DFT results

According to PBEsol on HSE06 geometries, interstitial oxygen next to a gallium dopant on a silicon site in 4H-SiC (P6_3mc) (4H polytype, charge 0, spin 1/2, on the quasi-cubic site of Si, about Cs symmetry, nucleus: Si with 4 C at 1.81 to 1.88 Å, 1.81 Å from the atom with the most spin, mean of 2 alike) (remark: the isotropic part lacks core polarization) has a Si-29 contact hyperfine constant of 23.8 MHz and an A_dip(²⁹Si) (A∥ = A_iso + 2A_dip) of 0.59 MHz.